Relaxed structures from a DFT study of S on As's site at the Ga core of the Frank partial of vacancy type in GaAs (F-43m)

They can include metastable forms and reference structures, such as a clean host or a free molecule. Learned potentials proposed many of the starting structures, and made any amorphous part.

The defect in the dipole's cell (As307Ga308S, net moment 1 μB), relaxed in r2SCAN:
616
Lattice="21.3215 -21.2769 -1.8854 20.0624 21.2769 1.9412 0 0 16.0337" pbc="T T T"
As 23.976 -11.863 0.049
Ga 26.299 -11.032 0.029
As 26.289 -8.555 0.033
Ga 28.534 -7.587 0.01
As 33.082 -7.458 0.033
Ga 7.865 -6.641 0.043
S 28.513 -5.174 0.024
Ga 23.99 -4.529 0.041
As 7.914 -4.172 0.032
Ga 30.582 -3.793 0.035
Ga 10.277 -3.617 -0.034
Ga 3.356 -2.958 0.03
As 24.044 -2.102 0.039
Ga 29.475 -1.672 0.043
Ga 26.306 -1.242 0.02
As 3.498 -0.473 0.042
As 37.718 -0.351 0.049
As 19.11 -18.339 0.09
Ga 21.497 -17.576 0.093
As 21.587 -15.112 0.072
Ga 23.945 -14.332 0.06
Ga 16.946 -14.102 0.076
As 17.001 -11.637 0.069
Ga 19.346 -10.95 0.064
Ga 12.429 -10.406 0.077
As 19.376 -8.5 0.062
As 12.444 -7.951 0.088
Ga 21.696 -7.756 0.052
Ga 14.812 -7.391 0.058
Ga 35.284 -6.261 0.052
As 21.701 -5.313 0.052
As 14.845 -4.96 0.059
Ga 17.189 -4.327 0.066
As 35.291 -3.735 0.05
Ga 37.649 -2.846 0.056
As 17.232 -1.908 0.088
Ga 19.542 -1.17 0.068
Ga 12.695 -0.594 0.092
Ga 14.95 2.119 0.214
As 12.595 1.738 0.866
Ga 9.472 7.572 1.789
As 7.362 6.184 1.938
As 14.091 7.656 1.924
As 9.538 10.035 1.877
Ga 11.695 11.332 1.913
Ga 27.462 -14.29 2.033
As 27.476 -11.781 2.04
Ga 29.679 -10.603 2.001
As 29.756 -8.12 2.027
Ga 25.146 -7.768 2.048
Ga 31.908 -6.787 2.039
As 25.164 -5.315 2.02
Ga 27.407 -4.365 2.047
As 31.89 -4.29 2.033
As 4.505 -3.839 2.032
Ga 6.893 -3.17 2.037
Ga 34.065 -2.925 2.039
As 27.721 -1.948 2.001
As 7.168 -0.659 2.026
As 34.076 -0.302 2.041
Ga 4.813 0.315 2.022
Ga 31.885 0.992 2.032
As 22.984 1.183 2.045
Ga 25.297 1.946 2.031
As 4.97 2.817 2.008
As 32.159 3.473 2.02
Ga 7.377 3.604 2.014
Ga 34.543 4.031 2.023
As 25.302 4.353 2.023
As 18.534 4.525 2.044
Ga 27.647 4.919 2.02
Ga 20.822 5.303 2.027
As 34.651 6.517 2.012
As 27.725 7.353 2.005
As 20.844 7.742 1.994
Ga 30.102 7.86 2.007
Ga 23.159 8.476 1.997
Ga 16.336 8.583 1.964
As 30.124 10.317 1.999
As 23.188 10.92 1.983
As 16.309 11.026 1.95
Ga 25.528 11.6 1.989
Ga 18.614 11.865 1.965
As 25.563 14.048 1.978
As 18.64 14.321 1.955
Ga 20.98 15.102 1.966
As 21.047 17.562 1.959
As 22.681 -18.406 2.101
Ga 17.941 -17.489 2.093
As 25.12 -15.146 2.066
As 18.064 -15.01 2.08
Ga 20.426 -14.277 2.077
As 20.481 -11.812 2.067
As 13.547 -11.337 2.07
Ga 22.817 -11.045 2.057
Ga 15.898 -10.717 2.073
As 22.839 -8.585 2.054
As 15.921 -8.267 2.073
As 8.958 -7.571 2.054
Ga 18.267 -7.622 2.067
Ga 11.307 -6.966 2.062
As 18.292 -5.186 2.071
As 11.323 -4.483 2.067
Ga 20.604 -4.453 2.061
Ga 13.731 -4.114 2.065
As 20.664 -2.017 2.064
As 13.698 -1.719 2.073
Ga 22.959 -1.24 2.053
Ga 16.073 -1.073 2.081
Ga 38.958 0.457 2.051
As 16.251 1.317 2.091
Ga 18.517 2.095 2.062
Ga 13.988 5.262 2.127
As 11.563 4.752 2.528
As 12.741 1.499 3.383
As 10.848 6.89 3.666
Ga 12.898 8.28 3.908
As 12.895 10.713 3.927
As 15.153 14.25 3.945
As 17.507 17.599 3.949
As 19.973 20.877 3.948
Ga 26.276 -11.042 4.047
As 26.282 -8.579 4.05
As 12.447 -7.939 4.044
Ga 28.51 -7.581 4.038
As 33.079 -7.465 4.045
As 28.527 -5.183 4.027
Ga 24.025 -4.535 4.047
Ga 30.578 -3.857 4.041
As 35.279 -3.733 4.046
Ga 3.355 -2.961 4.028
As 24.076 -2.106 4.049
Ga 29.539 -1.69 4.037
As 3.501 -0.477 4
Ga 1.165 0.397 3.995
As 30.55 0.499 4.042
Ga 35.369 0.519 4.038
As 26.406 1.135 4.039
Ga 15.036 2.115 4.027
As 8.554 2.613 4.043
As 35.62 3.05 4.031
Ga 3.751 3.651 3.994
As 28.737 4.11 4.044
As 21.912 4.453 4.038
Ga 31.125 4.477 4.037
Ga 24.221 5.187 4.043
Ga 17.428 5.347 4.047
As 31.21 6.935 4.017
Ga 33.574 7.48 4.019
As 24.272 7.617 4.002
As 17.437 7.78 3.989
Ga 26.612 8.27 3.988
Ga 19.733 8.585 3.999
As 26.642 10.705 3.987
As 19.749 11.033 3.977
Ga 29.016 11.247 3.999
Ga 15.134 11.772 3.953
Ga 22.076 11.793 3.984
As 22.121 14.25 3.974
Ga 24.474 14.965 3.983
Ga 17.471 15.13 3.957
Ga 19.876 18.4 3.957
As 19.109 -18.342 4.101
Ga 21.496 -17.583 4.106
As 21.582 -15.119 4.084
Ga 23.939 -14.343 4.075
Ga 16.946 -14.105 4.082
As 23.962 -11.877 4.063
As 17.002 -11.64 4.074
Ga 19.348 -10.949 4.072
Ga 12.436 -10.393 4.059
As 19.38 -8.499 4.069
Ga 21.702 -7.755 4.061
Ga 14.811 -7.37 4.084
Ga 7.859 -6.641 4.059
Ga 35.279 -6.26 4.056
As 21.724 -5.311 4.054
As 14.837 -4.934 4.093
Ga 17.186 -4.324 4.077
As 7.901 -4.17 4.063
Ga 37.641 -2.847 4.06
As 17.233 -1.905 4.067
Ga 19.543 -1.164 4.059
Ga 26.348 -1.249 4.055
Ga 12.7 -0.786 4.132
As 37.716 -0.351 4.053
Ga 8.243 0.11 4.147
As 19.557 1.266 4.092
Ga 21.856 2.021 4.051
As 15.166 4.508 4.088
Ga 10.268 -3.646 4.174
Ga 11.029 3.098 4.245
As 10.347 -1.227 4.813
Ga 28.62 1.818 4.799
Ga 9.554 7.344 5.784
As 9.591 9.903 5.827
As 7.348 6.151 5.901
As 13.993 7.528 5.942
Ga 11.687 11.316 5.926
Ga 27.494 -14.312 6.048
As 27.489 -11.802 6.037
Ga 29.714 -10.661 5.96
As 29.778 -8.181 6.008
Ga 31.896 -6.776 6.04
Ga 27.416 -4.368 6.041
As 31.902 -4.265 6.047
As 4.469 -3.853 6.041
As 27.75 -1.944 6.04
As 34.137 -0.33 6.05
Ga 4.666 0.336 6.028
Ga 31.948 0.88 6.041
Ga 25.229 1.903 6.035
As 4.951 2.821 5.997
As 32.158 3.415 6.03
Ga 7.375 3.6 6.016
Ga 34.53 4.024 6.034
As 25.344 4.333 6.027
Ga 27.673 5.056 6.025
Ga 20.806 5.292 6.044
As 34.651 6.512 6.025
As 27.711 7.453 6.012
As 20.856 7.734 6
Ga 30.106 7.882 6.015
Ga 16.248 8.517 5.983
Ga 23.169 8.476 6.005
As 30.132 10.334 6.007
As 23.189 10.917 5.991
As 16.284 10.981 5.964
Ga 25.533 11.581 5.997
Ga 18.592 11.843 5.977
As 25.563 14.034 5.99
As 18.629 14.306 5.965
Ga 20.971 15.094 5.973
As 21.044 17.557 5.963
As 22.692 -18.406 6.114
Ga 17.938 -17.488 6.102
As 25.137 -15.149 6.076
As 18.061 -15.008 6.089
Ga 20.421 -14.276 6.086
As 20.478 -11.812 6.077
As 13.537 -11.316 6.077
Ga 22.813 -11.042 6.068
Ga 15.898 -10.729 6.078
As 22.841 -8.583 6.064
As 15.924 -8.285 6.075
Ga 25.148 -7.757 6.055
As 8.972 -7.578 6.062
Ga 18.267 -7.626 6.074
Ga 11.357 -7.093 6.076
As 25.16 -5.305 6.052
As 18.296 -5.192 6.074
As 11.41 -4.666 6.083
Ga 20.611 -4.459 6.062
Ga 13.744 -4.011 6.1
Ga 6.835 -3.17 6.062
Ga 34.079 -2.941 6.056
As 20.649 -2.026 6.067
As 13.847 -1.566 6.14
Ga 22.954 -1.256 6.058
Ga 16.194 -1.031 6.088
As 6.921 -0.642 6.081
Ga 38.966 0.454 6.059
As 22.944 1.169 6.05
As 16.052 1.371 6.133
Ga 18.384 2.111 6.081
As 18.505 4.536 6.072
Ga 13.893 5.08 6.074
As 12.104 3.439 6.381
As 10.374 -1.188 7.34
Ga 28.622 1.822 7.274
As 10.7 6.878 7.842
Ga 12.826 8.209 7.937
As 12.874 10.67 7.936
Ga 26.288 -11.039 8.046
As 26.294 -8.579 8.05
Ga 28.538 -7.604 8.026
As 33.073 -7.451 8.05
As 28.523 -5.196 8.04
As 7.913 -4.172 8.049
Ga 10.277 -3.618 7.983
Ga 3.354 -2.958 8.046
Ga 26.357 -1.229 8.039
Ga 8.322 0.208 7.963
Ga 1.163 0.397 8.035
As 30.549 0.502 8.038
As 26.404 1.15 8.034
As 8.585 2.822 8.04
As 35.621 3.048 8.039
Ga 3.77 3.65 8.004
As 28.738 4.118 8.012
As 21.922 4.449 8.041
Ga 31.126 4.481 8.018
Ga 24.228 5.181 8.016
As 31.211 6.939 8.018
Ga 33.571 7.495 8.023
As 24.271 7.613 8.014
As 17.445 7.781 7.984
Ga 26.61 8.267 8.034
Ga 19.739 8.583 7.993
As 26.639 10.701 8.013
As 19.749 11.03 7.982
Ga 29.01 11.244 8.011
Ga 15.11 11.762 7.958
Ga 22.074 11.789 7.991
As 15.143 14.249 7.952
As 22.111 14.243 7.981
Ga 24.461 14.954 7.987
Ga 17.465 15.13 7.964
As 17.505 17.602 7.954
Ga 19.879 18.403 7.965
As 19.997 20.88 7.956
As 19.108 -18.341 8.107
Ga 21.494 -17.58 8.11
As 21.584 -15.116 8.089
Ga 23.941 -14.339 8.077
Ga 16.947 -14.1 8.093
As 23.97 -11.874 8.066
As 17.002 -11.635 8.086
Ga 19.347 -10.948 8.081
Ga 12.43 -10.405 8.094
As 19.379 -8.498 8.078
As 12.446 -7.95 8.105
Ga 21.7 -7.753 8.069
Ga 14.813 -7.39 8.075
Ga 7.865 -6.641 8.06
Ga 35.276 -6.256 8.069
As 21.714 -5.309 8.069
As 14.85 -4.959 8.076
Ga 24.011 -4.536 8.058
Ga 17.196 -4.327 8.083
Ga 30.57 -3.868 8.052
As 35.287 -3.73 8.067
Ga 37.644 -2.848 8.072
As 24.089 -2.105 8.056
As 17.237 -1.908 8.105
Ga 29.549 -1.691 8.056
Ga 19.548 -1.172 8.085
Ga 12.693 -0.593 8.108
As 3.498 -0.473 8.058
As 37.718 -0.352 8.065
Ga 35.37 0.518 8.062
As 19.566 1.258 8.053
Ga 21.863 2.016 8.056
Ga 10.714 4.37 8.147
As 15.106 4.523 8.118
Ga 17.382 5.35 8.08
Ga 14.949 2.12 8.231
As 12.594 1.739 8.882
Ga 9.472 7.572 9.807
As 14.088 7.657 9.941
As 9.534 10.033 9.893
Ga 11.686 11.337 9.93
Ga 29.686 -10.619 10.032
As 29.765 -8.155 10.046
Ga 27.415 -4.375 10.049
As 4.504 -3.839 10.049
As 7.168 -0.659 10.042
Ga 4.813 0.315 10.038
Ga 31.887 1 10.046
As 4.969 2.817 10.025
As 32.161 3.479 10.038
Ga 7.377 3.605 10.031
Ga 34.545 4.034 10.04
As 25.304 4.349 10.042
Ga 27.648 4.92 10.038
Ga 20.822 5.303 10.042
As 7.361 6.184 9.954
As 34.653 6.52 10.029
As 27.725 7.354 10.023
As 20.844 7.742 10.01
Ga 30.103 7.861 10.025
Ga 23.16 8.475 10.013
Ga 16.333 8.585 9.98
As 30.125 10.317 10.016
As 23.188 10.919 9.999
As 16.306 11.028 9.967
Ga 25.528 11.6 10.006
Ga 18.612 11.866 9.982
As 25.563 14.048 9.995
As 18.637 14.322 9.972
Ga 20.978 15.103 9.983
As 21.045 17.563 9.975
As 22.681 -18.407 10.118
Ga 17.94 -17.489 10.11
As 25.119 -15.148 10.083
As 18.064 -15.011 10.097
Ga 20.425 -14.277 10.094
Ga 27.461 -14.292 10.051
As 20.48 -11.813 10.084
As 27.476 -11.787 10.056
As 13.547 -11.337 10.087
Ga 22.816 -11.045 10.072
Ga 15.899 -10.716 10.09
As 22.842 -8.586 10.07
As 15.922 -8.266 10.09
Ga 25.15 -7.762 10.053
As 8.958 -7.571 10.071
Ga 18.268 -7.622 10.083
Ga 11.307 -6.966 10.079
Ga 31.897 -6.779 10.058
As 25.159 -5.31 10.06
As 18.3 -5.185 10.089
As 11.324 -4.483 10.084
Ga 20.615 -4.453 10.079
As 31.904 -4.272 10.055
Ga 13.732 -4.114 10.081
Ga 6.892 -3.17 10.053
Ga 34.063 -2.925 10.064
As 20.677 -2.018 10.078
As 27.73 -1.949 10.053
As 13.698 -1.719 10.088
Ga 22.978 -1.246 10.062
Ga 16.072 -1.073 10.095
As 34.076 -0.3 10.057
Ga 38.957 0.455 10.067
As 22.989 1.179 10.062
As 16.251 1.318 10.107
Ga 25.302 1.941 10.054
Ga 18.518 2.095 10.077
As 18.534 4.524 10.06
Ga 13.986 5.263 10.144
As 11.561 4.754 10.544
As 12.74 1.5 11.398
As 10.845 6.893 11.687
Ga 12.895 8.282 11.924
As 12.891 10.715 11.942
Ga 28.51 -7.582 12.034
Ga 3.355 -2.961 12.045
Ga 29.538 -1.691 12.022
As 3.501 -0.477 12.017
Ga 1.165 0.396 12.012
Ga 15.034 2.115 12.042
As 35.62 3.049 12.049
Ga 3.75 3.65 12.011
As 31.21 6.934 12.035
Ga 33.574 7.48 12.036
As 24.272 7.617 12.018
As 17.436 7.78 12.004
Ga 26.612 8.27 12.006
Ga 19.733 8.585 12.015
As 26.642 10.704 12.004
As 19.748 11.034 11.992
Ga 29.016 11.247 12.016
Ga 15.131 11.773 11.97
Ga 22.075 11.793 12
As 22.12 14.25 11.989
As 15.149 14.252 11.961
Ga 24.474 14.965 12
Ga 17.468 15.13 11.974
As 17.503 17.6 11.967
Ga 19.873 18.399 11.975
As 19.972 20.876 11.965
As 19.11 -18.342 12.118
Ga 21.497 -17.583 12.122
As 21.582 -15.119 12.101
Ga 23.939 -14.344 12.09
Ga 16.944 -14.107 12.099
As 23.962 -11.877 12.079
As 17.002 -11.641 12.091
Ga 26.276 -11.042 12.059
Ga 19.347 -10.95 12.088
Ga 12.435 -10.393 12.076
As 26.282 -8.579 12.06
As 19.38 -8.5 12.086
As 12.447 -7.939 12.061
Ga 21.701 -7.755 12.074
As 33.079 -7.466 12.061
Ga 14.811 -7.371 12.1
Ga 7.859 -6.641 12.076
Ga 35.279 -6.26 12.076
As 21.724 -5.311 12.084
As 28.526 -5.184 12.065
As 14.836 -4.934 12.108
Ga 24.025 -4.536 12.068
Ga 17.186 -4.324 12.091
As 7.9 -4.17 12.079
Ga 30.577 -3.858 12.056
As 35.278 -3.733 12.07
Ga 37.64 -2.847 12.083
As 24.075 -2.106 12.074
As 17.233 -1.905 12.08
Ga 26.348 -1.253 12.058
Ga 19.542 -1.164 12.068
Ga 12.699 -0.785 12.148
As 37.716 -0.352 12.07
As 30.55 0.497 12.055
Ga 35.369 0.518 12.052
As 26.403 1.132 12.071
As 19.557 1.266 12.107
Ga 21.856 2.021 12.065
As 8.553 2.613 12.06
As 28.737 4.107 12.062
As 15.165 4.508 12.104
As 21.912 4.453 12.054
Ga 31.125 4.476 12.056
Ga 24.221 5.187 12.06
Ga 17.427 5.347 12.062
Ga 10.268 -3.645 12.19
Ga 8.243 0.11 12.164
Ga 11.027 3.099 12.262
As 10.346 -1.227 12.83
Ga 28.621 1.815 12.818
Ga 9.555 7.343 13.811
As 7.348 6.151 13.919
As 9.591 9.902 13.863
Ga 11.687 11.316 13.944
Ga 29.708 -10.647 13.99
As 29.767 -8.147 14.028
Ga 27.408 -4.363 14.046
Ga 4.666 0.337 14.046
As 4.952 2.821 14.015
As 32.156 3.409 14.048
Ga 7.375 3.6 14.034
As 25.342 4.335 14.046
Ga 27.673 5.051 14.044
As 34.649 6.51 14.043
As 27.711 7.45 14.03
As 13.993 7.528 13.957
As 20.856 7.734 14.015
Ga 30.105 7.881 14.032
Ga 16.248 8.517 13.999
Ga 23.169 8.477 14.02
As 30.131 10.333 14.024
As 23.189 10.918 14.006
As 16.284 10.981 13.979
Ga 25.533 11.581 14.013
Ga 18.592 11.843 13.993
As 25.563 14.034 14.007
As 18.629 14.306 13.981
Ga 20.971 15.094 13.989
As 21.044 17.557 13.979
As 22.693 -18.405 14.13
Ga 17.938 -17.488 14.119
As 25.138 -15.146 14.092
As 18.061 -15.009 14.106
Ga 20.421 -14.276 14.102
Ga 27.495 -14.312 14.066
As 20.479 -11.811 14.094
As 27.489 -11.797 14.053
As 13.536 -11.318 14.094
Ga 22.813 -11.043 14.082
Ga 15.896 -10.731 14.095
As 22.837 -8.583 14.08
As 15.922 -8.286 14.092
Ga 25.143 -7.764 14.06
As 8.972 -7.578 14.078
Ga 18.264 -7.628 14.09
Ga 11.356 -7.094 14.092
Ga 31.906 -6.785 14.06
As 25.164 -5.311 14.092
As 18.288 -5.194 14.092
As 11.409 -4.666 14.099
Ga 20.599 -4.459 14.08
As 31.888 -4.284 14.068
Ga 13.743 -4.011 14.115
As 4.469 -3.853 14.058
Ga 6.836 -3.17 14.078
Ga 34.081 -2.942 14.081
As 20.635 -2.025 14.081
As 27.742 -1.949 14.092
Ga 22.935 -1.251 14.067
Ga 16.194 -1.031 14.102
As 6.921 -0.642 14.098
As 34.137 -0.333 14.066
Ga 38.966 0.454 14.076
Ga 31.946 0.872 14.055
As 22.939 1.172 14.067
As 16.051 1.371 14.148
Ga 25.224 1.907 14.058
Ga 18.382 2.111 14.095
Ga 34.528 4.022 14.052
As 18.505 4.536 14.087
Ga 13.892 5.079 14.091
Ga 20.805 5.292 14.059
As 13.847 -1.566 14.156
As 12.105 3.436 14.397
Ga 28.62 1.81 15.293
As 10.375 -1.188 15.357
As 10.705 6.873 15.863
Ga 8.323 0.208 15.981
Ga 3.771 3.651 16.021
As 28.735 4.108 16.03
Ga 31.123 4.476 16.035
Ga 24.226 5.186 16.033
As 31.209 6.935 16.035
Ga 33.569 7.493 16.04
As 24.27 7.616 16.03
As 17.446 7.78 16
Ga 12.829 8.206 15.953
Ga 19.74 8.582 16.01
As 12.879 10.667 15.951
As 26.639 10.701 16.029
As 19.749 11.03 15.998
Ga 29.01 11.244 16.027
Ga 15.114 11.76 15.975
Ga 22.074 11.789 16.007
As 15.147 14.246 15.968
As 22.112 14.244 15.997
Ga 24.461 14.954 16.004
Ga 17.468 15.129 15.981
As 17.509 17.601 15.973
Ga 19.882 18.403 15.982
As 19.997 20.88 15.973
Ga 1.164 0.398 16.052
As 30.551 0.485 16.055
Ga 35.369 0.517 16.079
As 26.398 1.14 16.051
As 19.562 1.26 16.069
Ga 21.858 2.019 16.073
As 8.586 2.821 16.058
As 35.62 3.047 16.056
As 15.107 4.522 16.134
As 21.92 4.451 16.058
Ga 17.382 5.349 16.097
Ga 26.61 8.267 16.05
Ga 10.717 4.365 16.166
